Task: estimate the OFR2 result for Ti4Hf2Ir4Co2AlGa3 in #42 (remark: doubtful: it includes the strain energy of another functional's geometry).
Answer: Ti2HfIr2CoAl2–Ti2HfIr2CoGa2 mixing energy (P-4m2 endmembers as reference) 1.772 meV atom⁻¹